Simulation summary

formula & space group & case & experiment & theory & remark & surface energy σ [J/m^2] \\
\hline
ordered Ba0.25Sr2.75Fe2O6(001) surface & Cm, #8 & - & - & r²SCAN+U & - & 0.7 \\
K2(NO2)(NO3) & Pmn21 & (101) surface & - & r2SCAN meta-GGA & - & 0.2 \\
YAg2SnTe4(0001) surface & R-3m, #166 & - & - & r2SCAN meta-GGA & - & 0.3 \\
TiTa2Fe2CoAs3(021) surface & Imm2, #44 & without spin polarization & - & r2SCAN meta-GGA & may be polar & 2.4 \\
Nb5Ge3B & P63/mcm & (10-10) surface & - & r2SCAN meta-GGA & - & 2.0 \\
Tl2ZnCl4(011) surface & Pnma, #62 & - & - & r²SCAN+rVV10 & - & 0.2 \\
SiO2(001) surface & C2/m, #12 & - & SiO2 (phase not stated): mean surface energy = 0.287 J/m² & r2SCAN meta-GGA & - & 0.0 \\
EuB2O4(010) surface & P2_1/c, #14 & - & - & r2SCAN meta-GGA & - & 0.7 \\
Ca3Sc4O9 & R3 & (01-12) surface & - & r2SCAN meta-GGA & - & 1.2 \\
ordered NbPtIn0.75Ga0.25(001) surface & I-42m, #121 & - & - & r²SCAN+rVV10 & may be polar & 2.4 \\
high-pressure orthorhombic WO2(100) surface & - & - & - & r2SCAN meta-GGA & - & 1.7 \\
Al3VO6(100) surface & C2, #5 & - & - & r²SCAN+U & - & 2.1 \\
monoclinic Ga2S3(010) surface & Cc, #9 & - & - & r2SCAN meta-GGA & - & 0.4 \\
Ca2La3N4(001) surface & C2/m, #12 & - & - & r2SCAN meta-GGA & - & 0.7 \\
Ti3CuO(001) surface & Cmcm, #63 & - & - & r2SCAN meta-GGA & - & 2.2 \\
K2WO4 & C2/m & (20-1) surface & - & r2SCAN meta-GGA & - & 0.2 \\
PdAlO4(310) surface & I4_1md, #109 & - & - & r2SCAN meta-GGA & - & 1.3 \\
Ta6Sn3C4(0001) surface & P-6m2, #187 & - & - & r2SCAN meta-GGA & - & 0.1 \\
V2W(113) surface & Cmme, #67 & - & - & r2SCAN meta-GGA & - & 2.9 \\
K2MgNiCu3F2(001) surface & P4/nmm, #129 & without spin polarization & - & r2SCAN meta-GGA & - & 0.1 \\
NiHf6Te8(2-1-13) surface & R-3, #148 & without spin polarization & - & r2SCAN meta-GGA & - & 0.3 \\
Hf6C2N5(0001) surface & P-3m1, #164 & - & - & r2SCAN meta-GGA & - & 0.3 \\
Nb2Ni8InBi2(001) surface & I4/mmm, #139 & without spin polarization & - & r2SCAN meta-GGA & - & 0.2 \\
KBa3Al5SiO12Te & P2 & (101) surface & - & r2SCAN meta-GGA & perhaps lowered by a distortion & 1.0 \\